DFT results

[r²SCAN+rVV10] Si0.5Ge0.5(100)-(2×1), with one H on each dimer atom, etch step (*Si)2(*SiH)Ge(OH) + H2O(g) + H2O(g) → (*Si)2Ge(OH)2 + *SiH2 + H2O(g) (H2O breaking the Ge-Si dimer bond, with a second H2O as the proton's relay), at the Ge that starts bonded to O at 1.81, Si at 2.40, Si at 2.41 and Si at 2.46 Å, whose 2.46 Å bond breaks, 1.22 nm² cell (remark: not checked against measurements; one random arrangement of the alloy): co-adsorption energy of both molecules before reaction (negative if bound) = -1.03 eV, reaction energy (from the separated reactants to the separated products) = -0.36 eV, reaction energy (from the separated reactants to the adsorbed products, before desorption) = -0.69 eV, desorption energy of the gaseous product = 0.33 eV
[rev-vdW-DF2//r²SCAN+rVV10] otherwise clean AlAs(110) surface, reaction AsH3(g) + Cl* → AsH2* + HCl(g) (exchange with a surface group; the molecule's H atom bonds to the surface group's Cl atom, and the rest of the molecule stays on the surface) at a surface Al atom, a neighbouring As bears H, 1.36 nm² cell (remark: not checked against measurements; the barrier may be largely the molecule's release from another site; the saddle may be that of another motion): activation barrier (from the adsorbed state) = 1.73 eV, transition-state energy (relative to the separated reactants) = 0.84 eV, reverse barrier (from the adsorbed products) = 0.07 eV, overall barrier (largest rise from any state to a later one, desorption included) = 2.14 eV
[r²SCAN+rVV10//rev-vdW-DF2] the reaction AlH3I* → AlH3* + I* on Al/Cu-terminated η2-CuAl(001) (axes b < c < a) (remark: this method puts whole depositions too far uphill): reaction energy (each species adsorbed separately) = 0.13 eV
[r2SCAN] bixbyite scandium oxide, diffusion of the Ti(Sc)-Vac(Sc) complex, path: the lowest for long-range travel, charge -2 (remark: not checked against measurements): migration barrier = 2.90 eV
[r²SCAN+rVV10 on rescaled r²SCAN geometries] TaC [Fm-3m], interstitial P, P takes a site of C and pushes that atom out, under 1 bar each of PH3 and H2, if no compound forms (remark: not checked against measurements; the small cell strains the interstitial, raising its energy): log10 of the solubility in P atoms per host atom (100 °C) = -92.7, log10 of the solubility in P atoms per host atom (400 °C) = -50.7, log10 of the solubility in P atoms per host atom (800 °C) = -31.1
[HSE06] H interstitial near the interface of pseudomorphic Al0.5Ga0.5N with GaN(0001), 2.6 Å into the Al0.5Ga0.5N from interface 2, the N face, (000-1), of GaN against Al0.5Ga0.5N, bonded to 1 Ga + 1 N at charge +1, bonded to 1 Al + 2 Ga at charge -1 (remark: one site in one model; shallow levels aren't counted): stable charge with the Fermi level at the VBM of GaN = 1 e, stable charge with the Fermi level at the CBM of GaN = -1 e
[r²SCAN+rVV10 on r²SCAN geometries] Mo(110) + 0.5 ML O (3-fold hollow, 2×1), one impact of a neutral 35 eV Ar atom, incident along the normal, aimed at a point 0.1 Å from the highest Mo atom, on a line that passes 1.77 Å from O 1.1 Å above the top and 1.78 Å from O 1.1 Å above the top, slab at 0 K, at the moment of the greatest force on the projectile (remark: not checked against measurements; one trajectory, not a mean): potential energy (relative to the slab at rest and the projectile far away) = 23.93 eV
[ωB97M-V/C-PCM//B3LYP-D4] GeH(GeH3)2-GeH3 + H2SO5 reaction in water (Ge–Ge bond oxidation, Ge cluster model), 3 further explicit waters, etchant at 1 mol/L, its parts already together, one-step oxidation (remark: this method missed its lab check): Gibbs energy of the reactant complex relative to the separated reactants (25 °C) = 38.9 kJ/mol, Gibbs energy of the product complex relative to the separated reactants (25 °C) = -338.6 kJ/mol